First-principles data

Calculations on the reaction O-SnCl* + Sb(SiMe3)3 → O-Sn(Sb(SiMe3)2)* + SiMe3Cl (ligand swap with a co-reactant; following O-H* + SnCl2 → O-SnCl* + HCl; the grafted Sn is bonded to one O and one OH of the surface) on α-cristobalite SiO2(101) with 4.9 single silanols per nm² (1.63 nm² cell) with ωB97M-V//r2SCAN+rVV10 (remark: not checked against measurements) yield an adsorption energy prior to reaction, negative for binding of -1.17 eV, an E(separated products) − E(separated reactants) of -0.37 eV, an energy of the adsorbed products relative to the separated reactants, before desorption of -0.69 eV and a desorption energy E$_{des}$ (gaseous product) of 0.31 eV.

Calculations on the aqueous complexation reaction [Si(C$_3$H$_2$O$_4$)(OH)$_4$]²⁻ + C$_3$H$_4$O$_4$ = [Si(C$_3$H$_2$O$_4$)$_2$(OH)$_2$]²⁻ + 2 H$_2$O (ligand, in any protonation state: malonate) with PBE0-D3(BJ)/SMD//B3LYP-D4 with no outer waters (remark: not checked against measurements, and ωB97M-V/SMD's mean absolute error on binding constants is 9.3 log units) yield a log10(K$_{eq}$) at T = 25 °C of 6.2.

With HSE06+rVV10 on r2SCAN+rVV10 geometries, we obtain for one Sc atom on free-standing graphene with a divacancy whose 4 rim atoms are replaced by N and O in turn (remark: the same calculation in r2SCAN+rVV10 missed its lab check) an E$_{sheet}$ + E$_{free}$ atom − E$_{sheet}$+atom at the most stable site of 5.13 eV, a penetration transition-state energy vs. free atom of -4.42 eV, a most favourable site energy, adatom on the perfect sheet taken as zero of -3.93 eV and an energy relative to an adatom on the pristine sheet at the transition state for passing through of -3.22 eV.

With RPBE on rescaled r2SCAN geometries, we obtain for a freestanding [2$\bar{1}$$\bar{1}$0]-oriented nanowire, 0.58 nm in diameter, of Ta$_2$N (ditantalum nitride) (No. 164) (6 atoms/cell, cell formula Ta$_4$N$_2$, 300 K, I ∥ wire axis) (remark: not checked against measurements) a ballistic Landauer conductance of 4.12 G₀, a ballistic conductance per unit cross-sectional area of 1.20 ×10¹⁵ S/m², a ratio of ballistic conductance per cross-sectional area to that of the bulk of 1.77, a conductivity relative to bulk at the same constant relaxation time of 1.80 and a G↑/(G↑ + G↓) in the ballistic limit (↑ = majority spin) of 61 %.

Calculations on a single Hf adatom at an A step (with a square microfacet) of Rh(111) with PBEsol yield an energy at the lower step edge relative to the terrace of -1.157 eV.

Calculations on Lu-substituted wurtzite GaN (33.3% cation-site substitution) ((0001) film with ε$_{xx}$ = ε$_{yy}$ = +3% in the film plane, one Ga$_{32}$Lu$_{16}$N$_{48}$ SQS supercell, all dipoles reversed together via the layered hexagonal structure) with PBEsol (remark: the same calculation in r2SCAN+rVV10 missed its lab check; real films switch at far lower fields) yield an intrinsic switching field from the maximum slope of the energy path, forward of 17.9 MV/cm and a backward intrinsic coercive field (maximum-slope estimate from the switching path) of 17.9 MV/cm.

Calculations on the recoil ejection of NH3 from the surface of non-crystalline Si$_3$N$_4$ with NH$_2$ and NH, rearranged, then with added HF at an areal density of 5.2 nm⁻² (non-covalently held NH$_3$, kicked as one body along the outward normal with 0.5899 eV, N depth 2.21 Å from the topmost atom, 1.16 nm² cell, 0 K, one trajectory) with r2SCAN molecular dynamics (remark: may be off, as the trajectory didn't conserve energy well; a learned potential made the glass) yield a force pulling the NH$_3$ fragment back toward the surface at 181.3 fs of 0.04 eV/Å and a force pulling the NH$_3$ fragment back toward the surface at 214.3 fs of 0.00 eV/Å.

With r2SCAN+rVV10, we obtain for clean anatase TiO$_2$(001) with 1.6 O/nm² exchanged for S (surface area of 1.28 nm² per cell) (remark: the starting surface has a lower form) an average Bader charge on added S atoms coordinated to 2 Ti of -0.99 e and a d_S-Ti (avg.), added S bound to 2 Ti of 2.406 Å.

Calculations on interstitial H in rutile GeO2 (P42/mnm) (charge +1) with r2SCAN yield a nearest-neighbor H–Ge distance of 2.27 Å, a H–Ge stretching force constant for the nearest Ge atom of 3.1 eV/Å², a distance from H to each of its 5th through 6th closest O neighbors of 2.28 Å, a H–O stretching force constant for the 5th to 6th nearest O atoms of -0.4 eV/Å², a d(H–Ge) for the 2nd–3rd nearest Ge atoms of 2.40 Å and a radial force constant k$_r$ between H and each of the 2nd to 3rd closest neighbouring Ge atoms of 2.5 eV/Å².

With r2SCAN+rVV10, we obtain for the P42/nmc tetragonal polymorph of ZrO$_2$ with 1.56% of the anion sites substituted by N and 1.56% by H (Zr$_{32}$O$_{62}$NH supercell, zero stress) (remark: this method missed its lab check) a mean strain-clamped static permittivity, electronic plus ionic of 47.0, a smallest principal component of the clamped static dielectric tensor of 18.9, a second-largest principal static permittivity at constant strain of 59.2 and a largest eigenvalue of the static dielectric tensor at fixed strain of 63.1.

Calculations on an O atom (bonded to C, and to Ru of the surface; one of 2 alike) of intact adsorbed dicobalt hexacarbonyl tert-butylacetylene on bare RuAl(110) (coverage 1.00 per nm²) with r2SCAN ΔSCF on r2SCAN+rVV10 geometries (remark: its lab check passed, but had no case like this; partly dissociated, with a bond stretched by over 18%; at best metastable, as a reacted form is lower) yield an O 1s BE (vs. E$_F$, one-point calibration to experiment) of 530.78 eV.

Calculations on the band of the umbrella of CH3 bonded to N (mixed with the antisymmetric deformation of CH3 bonded to N; antisymmetric deformation of CH3 bonded to Si; 2 modes per cell) at the reacting site after the step SiMe3(NMe2) → SiMe3* + NMe2* on adsorbate-free ($\bar{1}$11) face of monoclinic-phase ZrO$_2$ (in-plane cell area of 1.3 nm²) with PBEsol (remark: not checked against measurements; the product may have lower forms; rough, from few k-points) yield an I$_{IR}$ per cell (in-plane, x + y) of 5.3 km/mol.

Calculations on the aqueous conversion of [Sn(CH2N5)(OH)(H2O)2] (distorted seesaw, singlet, ligand bound by 1 ring N) to [Sn(CH3N5)(OH)2] (trigonal pyramidal, singlet, ligand bound by 1 ring N, protonated at ring N) (balanced by liquid water; ligand, in any protonation state: 5-aminotetrazolate) with r2SCAN-D4/SMD//B3LYP-D4 with no outer waters (remark: not checked against measurements) yield a standard Gibbs free energy change at 25 °C of -13.5 kJ/mol.

Calculations on Bi/Sc co-doped BaTiO$_3$ perovskite (4 Bi replacing Ba and 4 Sc replacing Ti per 8 f.u.) (one SQS supercell, zero stress, Cc symmetry, a$_{pc}$ ≤ b$_{pc}$ ≤ c$_{pc}$) with r2SCAN+rVV10 (remark: not checked against measurements; the cell is polar, so this may be a frozen ferroelectric's response; includes local shifts around the defects) yield a polarization P from ionic displacements and formal charges of 52.0 μC cm⁻².

With HSE06, we obtain for B on Al's site next to Be on Al's site in wurtzite AlN (P63mc) (charge 0, spin 1/2, about C1 symmetry, nucleus: B with 4 N at 1.60 to 1.67 Å, part of the defect, 1.6 Å from the atom with the most spin) (remark: in a test radical the isotropic part was over 25% off the all-electron value) a ¹¹B Fermi contact term A$_{iso}$ of -22.7 MHz and an axial part b of the boron-11 hyperfine tensor (where A∥ = a + 2b) of 2.56 MHz.

With rev-vdW-DF2//r2SCAN+rVV10, we obtain for the removal of one surface atom as Si(g) on 4H-SiC(000$\bar{1}$) slab whose top C atoms each carry one H, after adsorbing 24.4 O per nm² (surface area of 0.98 nm² per cell) (remark: not checked against measurements; a rebuilt layer, which a real surface needn't reach; an upper bound; on the hexagonally stacked one of this polytype's two terraces) a removal energy of the most easily removed site found, with surface species providing any ligands of 11.44 eV.

Calculations on Ca on Ga's site next to Mg on Ga's site in wurtzite GaN (P63mc) (charge -1, spin 1/2, about Cs symmetry, nucleus: N with 4 Ga at 1.93 to 1.97 Å, 2.9 Å from the atom with the most spin, mean of 2 alike) with r2SCAN on HSE06 geometries (remark: in a test radical the isotropic part was over 25% off the all-electron value) yield an isotropic part of the nitrogen-14 hyperfine tensor of 4.95 MHz and a nitrogen-14 anisotropic hyperfine parameter (A∥ − a)/2 of 3.07 MHz.

With PBEsol, we obtain for Pd randomly substituted for Cu in CuAl$_2$ (copper dialuminide) (No. 140) (9% of Cu sites, equivalent to 2.9 per 100 total lattice sites) a mass density of 4.60 g/cc and a relative volume difference from the pristine crystal with the same number of sites (uncertain by 0.5 percentage points or more) of 0.7 %.

Calculations on an O atom (neighbours Zn at 1.91 Å (which has 3 O), Zn at 1.98 Å (4 O), Zn at 2.05 Å (4 O), In at 2.27 Å (5 O); 1.65 Å from the defect) at an O vacancy (charge +2; the missing O was bonded to 4 Zn; nearest metals Zn at 1.9 Å, Zn at 2.2 Å, Zn at 2.5 Å, Zn at 2.5 Å and Zn at 3.3 Å) in indium zinc oxide (amorphous, 1 In per 5 Zn) with r2SCAN (remark: not checked against measurements; a learned potential made the glass; without the cell's charged background, about 0.2 eV higher per unit of positive charge; with the core hole its sign may differ) yield an initial-state O 1s core-level binding energy shift relative to the O average in the defect-free film of 0.87 eV and an initial-state contribution to the O 1s binding energy shift, referenced to the same atom with no defect present of 1.28 eV.

Calculations on an O atom (bonded to 3 In and 1 Ga; 3.40 Å from the defect) at an O vacancy (charge 0; the missing O was bonded to 2 In and 1 Ga; nearest metals In at 1.8 Å, Ga at 1.8 Å, In at 2.5 Å, Ga at 3.6 Å and Ga at 3.6 Å) in indium gallium oxide (amorphous, 1 In per 2 Ga) with LAK on r2SCAN geometries (remark: such values missed their lab check; a learned potential made the glass) yield a ¹⁷O NMR quadrupolar coupling parameter C_Q of 1.59 MHz.

With r2SCAN, we obtain for an O atom (bonded to 1 Ga and 2 Zn; to 1 In, 1 Ga and 2 Zn without the defect; 3.14 Å from the defect) at interstitial H (charge -1; as a hydroxyl; nearest metals Ga at 2.3 Å, Zn at 2.5 Å, In at 2.6 Å, Ga at 3.1 Å and In at 3.1 Å) in a-InGaZnO (In:Ga:Zn = 2:3:1) (remark: not checked against measurements; a learned potential made the glass; metals trap two of the electrons, and in HSE06 such forms are almost never as stable as charge +1; includes a lasting rearrangement of the glass; without the cell's charged background, about 0.2 eV higher per unit of positive charge; with the core hole its sign may differ) an initial-state O 1s core-level binding energy shift relative to the O average in the defect-free film of -0.18 eV and an initial-state contribution to the O 1s binding energy shift, referenced to the same atom with no defect present of -0.88 eV.

With PBEsol on r2SCAN geometries, we obtain for the recoil ejection of F from the surface of initially clean Al(100) with 18.9 F atoms added per nm² (momentum imparted along the outward normal to F lying 0.01 Å below the uppermost atom and held to the surface by 1 F-Al bond, 1.27 nm² surface cell at 0 K) (remark: the same calculation in r2SCAN missed its lab check on differences between elements' cohesive energies) an energy cost of removing a neutral fluorine atom with all atomic positions fixed of 7.41 eV.

Calculations on Ge replacing Zn in ZnTe (zinc telluride) (μ$_{tot}$(q = +1) = 1 μB, μ$_{tot}$(q = 0) = 0 μB) with r2SCAN yield a mass-weighted structural difference ΔQ = (Σ m$_i$ ΔR_i²)^½ between charge states +1 and 0 of 2.89 amu^½ Å and a largest atom displacement on changing charge state, +1/0 of 0.11 Å.

With ωB97M-V/SMD//B3LYP-D4, we obtain for the aqueous oxidation of the Si-Si bond of Si(OH)F-Si on an edge of a ten-atom cage cut from silicon and capped with H, as on a (100) face (a cluster model of silicon) by H2O2 with HCl (3 further explicit waters, etchant at 1 mol/L, its parts already together, multistep oxidation) (remark: this method missed its lab check; the change with temperature is unreliable) an effective activation Gibbs energy at 80 °C (maximum rise above the lowest preceding minimum, reactants included) of 80.2 kJ/mol and a log10 of the Eyring rate constant per bond (s⁻¹) at 80 °C and 1 M preassociated etchant of 1.0.

With DD-PBE0 on HSE06 geometries, we obtain for F replacing O adjacent to Zr replacing Al in alpha-alumina (No. 167) (charge -1, spin 1/2, about C1 symmetry, nucleus: Al with 5 O at 1.81 to 2.06 Å, 2.67 Å from the atom with the most spin) an e²qQ/h of ²⁷Al of -9.81 MHz and a ∫(ρ↑ − ρ↓) dV over the atom's Voronoi cell of 0.070 electrons.

With r2SCAN ΔSCF on r2SCAN+rVV10 geometries, we obtain for a C atom (in C2H5; bonded to 2 H and C, and to 2 Cu of the surface) of the adsorbed product of the step ZnEt* → Zn* + Et* (earlier: ZnEt2 dissociates at its bond to Et) on bare Cu(111) (coverage 1.14 per nm²) (remark: its lab check passed, but had no case like this; the product may have lower forms) a C 1s BE (vs. E$_F$, one-point calibration to experiment) of 283.48 eV.

Calculations on an In atom (with a share of the trapped electrons; neighbours O at 2.17, 2.21, 2.34, 2.51 and 2.58 Å; nearest metal In at 3.06 Å; 2.91 Å from the defect) at interstitial H (charge -1; as a hydroxyl; nearest metals In at 2.3 Å, Zn at 2.4 Å, In at 2.5 Å, In at 2.7 Å and In at 2.9 Å) in a-InGaZnO (In:Ga:Zn = 10:1:1) with LAK on r2SCAN geometries (remark: such values missed their lab check, which had only other elements; a learned potential made the glass; it may ionize in a larger cell; metals trap two of the electrons, and in HSE06 such forms are almost never as stable as charge +1; includes a lasting rearrangement of the glass; the sign means little, as η is near 1) yield a ¹¹⁵In NMR quadrupolar coupling parameter C_Q of -313 MHz and an EFG asymmetry parameter η of 0.90.

With transition-state theory on r2SCAN+rVV10, we obtain for a single Au adatom on Au(111) under 3% of biaxial tension (remark: not checked against measurements; only a scale, as the barrier is under 3 kT) an adatom hop rate per path along the easy diffusion direction at 400 °C of 8.6e+10 s⁻¹.

With RPBE + harmonic transition-state theory on rescaled r2SCAN geometries and vibrations, we obtain for interstitial Cl diffusion in HfB$_2$ (hafnium diboride) (No. 191) (fastest diffusion direction [001], 1 bar Cl$_2$, dilute limit assumed, compound formation neglected) (remark: not checked against measurements) a log10 P (permeability in atoms/m/s, T = 100 °C) of -161.1, a log10 P (permeability in atoms/m/s, T = 400 °C) of -81.4 and a log10 P (permeability in atoms/m/s, T = 800 °C) of -44.4.

With r2SCAN, we obtain for an O atom (bonded to 3 Ga; 2.70 Å from the defect) at an O vacancy (charge 0; the missing O was bonded to 3 Ga; nearest metals Ga at 1.4 Å, Ga at 1.7 Å, Ga at 2.3 Å, Ga at 3.3 Å and Ga at 3.4 Å) in a-Ga$_2$O$_3$ (remark: such values missed their lab check; a learned potential made the glass; includes a lasting rearrangement of the glass) a ¹⁷O NMR quadrupolar coupling parameter C_Q of 6.59 MHz and an EFG asymmetry parameter η of 0.38.

Calculations on Sc replacing Mg adjacent to Ti replacing Mg in MgO (magnesium oxide) (charge 0, spin 3/2, about C2v symmetry, nucleus: O with 5 Mg at 2.09 to 2.12 Å and 1 Sc at 2.22 Å, 4.59 Å from the atom with the most spin, mean of 2 alike) with HSE06 yield a ¹⁷O Fermi contact term of 0.11 MHz, an electron–nuclear dipolar coupling constant T for ¹⁷O (A∥ = A$_{iso}$ + 2T) of -0.34 MHz, a C$_Q$(¹⁷O) of -0.24 MHz, an EFG asymmetry parameter η of 0.17, a ∫(ρ↑ − ρ↓) dV over the atom's Voronoi cell of 0.012 electrons and a p contribution to the site's PAW-sphere spin magnetisation of 0.003 electrons.

Calculations on an O atom (bonded to 2 In and 2 Zn at 1.95 to 2.42 Å) in amorphous In-Zn oxide (In:Zn = 2:1) (defect-free, quenched sample 3) with r2SCAN with semicore states (remark: such values missed their lab check; a learned potential made the glass; the sign means little, as η is near 1) yield a ¹⁷O NMR quadrupolar coupling parameter C_Q of 1.68 MHz.